Crystal & Space group & Case & Theory & Remark & Result \\
\hline
La2TiN2Te2 & I4/mmm & - & revTPSS & - & density of states within about 0.2 eV of the Fermi energy 0.038 states/eV per atom \\
In$_{3}$Te$_{4}$ & R$\bar{3}$m & +4.5% shear strain between [11-20] and [0001] & LDA & - & density of states within about 0.2 eV of the Fermi energy 0.214 states/eV per atom \\
monosilane (SiH$_{4}$) & I$\bar{4}$3m & - & LDA & - & ν$_{H}$ 0.309 \\
In2HfZrF10 & Cm & on the lattice of In2ZrTiF10 & PBEsol & doubtful & effective mass of electrons 3.27 m0 \\
LuBiAl$_{2}$O$_{6}$ & P4/mmm & - & HSE06 & - & calculated band-gap energy 4.22 eV \\
C$_{36}$H$_{32}$O$_{4}$ & P$\bar{1}$ & at 3 GPa & rVV10 & - & longest H bond length in the first coordination shell 1.098 Å; relative volume variation -12.73 % \\
ordered Ge$_{0.5}$Si$_{3.5}$C & R3m & - & SevenNet-0 (machine-learned potential) & - & elastic modulus C$_{44}$ 47.40 GPa; ν$_{H}$ 0.313; H$_{V}$ (empirical estimate) 6.616 GPa; longitudinal acoustic velocity (polycrystalline average) 7.323 km/s; v$_{t}$ (polycrystal) 3.819 km/s; Debye temperature Θ$_{D}$ from the average sound velocity 502.7 K \\
IrSi$_{4}$O$_{10}$ & P4/ncc & - & HSE06+D3 & - & atomic volume 14.1 Å^3/atom \\
Mn$_{3}$Co$_{4}$Ge & P4/mmm & - & r2SCAN & - & density 8.470 g cm⁻³; avg. NN distance r$_{NN}$ 2.461 Å \\
Sc3CoCd & P63/mmc & - & vdW-DF-cx & doubtful: it includes the strain energy of another functional's geometry & E$_{f}$ -0.22 eV per atom \\
ordered Zr$_{0.5}$Ti$_{0.5}$Te$_{2}$ & P2/m & -1.2% biaxial strain in the (100) plane & LDA & - & calculated band-gap energy 0.00 eV \\
SbSe$_{2}$ & P$\bar{3}$m1 & - & LDA & - & density of states within about 0.2 eV of the Fermi energy 0.566 states/eV per atom; Fermi velocity averaged over the Fermi surface 4.645 10⁵ m/s \\
cobalt arsenic sulfide (CoAsS) & P2$_{1}$3 & - & LDA & doubtful: it includes the strain energy of another functional's geometry & relative energy E$_{rel}$ (reference: Pca21 structure) 2.54 meV atom⁻¹ \\
La$_{2}$Rh$_{4}$FeBi$_{3}$ & P$\bar{4}$m2 & - & PET-OMat-S (machine-learned potential) & not the ground state; without LO-TO splitting & top zone-centre optical mode 206 1/cm \\
Ir$_{2}$PdSi$_{2}$ & P4/mbm & on the lattice of Co2PdSi2 & rMS-RPBEl & - & density of states within about 0.2 eV of the Fermi energy 0.272 states/eV per atom \\
C5FeSe5 & C2/c & - & HSE06 & - & effective mass of electrons 2.83 m0 \\
Sn3GeSe4 & R3m & +1% uniaxial strain along [0001] & LDA & - & energy relative to the unstrained structure 0.254 meV atom⁻¹; σ$_{uniaxial}$ (tensile > 0) 0.323 GPa \\
Au4Ag2Sn3 & C2/m & - & TM & - & E$_{f}$ -0.10 eV per atom \\
ScTi2BiO6 & I4mm & - & v2-sregTM & - & density of states within about 0.2 eV of the Fermi energy 0.188 states/eV per atom; spin polarisation of the electronic states near the Fermi level 78.57 %; maximum local spin moment 0.741 μ_B \\
LiH2I & P21/m & - & revPBE0 & - & calculated minimum direct energy gap 6.729 eV \\
AuLi8 & I4/mmm & - & PET-MAD-S 1.6 (machine-learned potential) & - & atomic volume 18.0 Å^3/atom \\
Ga$_{2}$Ti$_{2}$O$_{7}$ & C2/m & - & SevenNet-l3i5 (machine-learned potential) & - & lowest Γ-point phonon frequency excluding acoustic modes (imaginary reported as negative) -107.2 1/cm \\
Ir$_{2}$In$_{5}$ & C2/c & - & HSE06 & - & density of states within about 0.4 eV of the Fermi energy 0.212 states/eV per atom \\
Sr$_{3}$PtIn$_{3}$Sn$_{2}$ & P$\bar{6}$2m & -1% uniaxial strain along [0001] & r2SCAN & - & calculated band-gap energy 0.00 eV \\